{"formula": "tetragonal silver iodide", "sg": "P4/nmm, #129", "xc": "r2SCAN+rVV10", "net spin moment [μB/atom]": 0.0}